DFT results

r2SCAN gives β-Zn2V2O7 (space group C2/m) (-4.5% biaxial strain in the (001) plane) (remark: doubtful) an orientationally averaged effective hole mass (harmonic average) of 2.137 m_0. PBEsol gives Hf2IrRhCo2Ga2 (space group P-4m2) a reflectivity at 589 nm of 45.70 %, an Im(ñ) at 589 nm of 2.307 and an index of refraction n for 193 nm light of 1.572. PET-OMAD-S (machine-learned potential) gives wurtzite MgS (space group P63mc) (starting prototype: wurtzite) a structural energy difference relative to the P3m1 form of -5.08 meV/atom. SevenNet-l3i5 (machine-learned potential) gives SrNiGa2 (space group Cmcm) (remark: without LO-TO splitting) a top zone-centre optical mode of 200 1/cm. rVV10 predicts that SiBi4Se7 (space group P-3m1) (remark: doubtful: the gap is so narrow that the bands may be inverted) has an orientationally averaged effective hole mass (harmonic average) of 0.151 m_0. PBEsol predicts that BiVCl6 (space group R-3) (-1% uniaxial strain along [0001]) has an atomic volume of 24 Å³/atom. r2SCAN predicts that LaRhPdSbAs (space group P4/nmm) has a unit-cell parameter a of 4.522 angstrom, a lattice constant c of 10.12 angstrom, a ρ of 8.740 g/cm³, a mean nearest-neighbour distance of 2.703 angstrom, a minimum first-shell coordination distance d_min of As of 2.469 angstrom and a maximum distance from As to its first-shell neighbors of 2.469 angstrom. r2SCAN+rVV10 gives Na2AsGeH (space group P21/m) an atomic volume of 20 Å³/atom. r2SCAN+rVV10 predicts that VZrS2Se2 (space group C2/m) has an E_f of -1.3 eV/atom. PBEsol+DMFT gives FeBi2O6 (space group Pnnm) (at 20 GPa) a largest screened d-shell local moment in the paramagnetic phase of 1.328 μB, a largest instantaneous d-electron local moment of 1.909 μB and a quasiparticle mass enhancement factor m*/mb of 2.394. MS-B86bl predicts that MoCo7 (space group P-6m2) (remark: doubtful) has an E_f of 0.1 eV/atom. rev-vdW-DF2 gives Hf3TiSe5Te3 (space group P3m1) (uniaxial [1-100] strain of +1.6%) a calculated energy band gap of 0.0 eV.